When amorphous tantalum scandium oxide (Ta0.65Sc0.35O2.15) is calculated with r2SCAN meta-GGA (remark: a learned potential made the glass), the static relative permittivity is 20.0.
We ran r2SCAN meta-GGA on amorphous aluminum hafnium lanthanum magnesium oxide (Al0.34Hf0.29La0.19Mg0.18O1.555) (remark: a learned potential made the glass) and found that its static relative permittivity is 15.1.
We ran r2SCAN meta-GGA on amorphous Te-Sb-Ge-Se (30 at.% Sb, 16 at.% Ge and 15 at.% Se, balance Te) (remark: a learned potential made the glass) and found that its static relative permittivity is 43.7.
We ran r2SCAN meta-GGA on amorphous Si66Ca34 oxynitride with 26% N (remark: a learned potential made the glass) and found that its static relative permittivity is 9.29.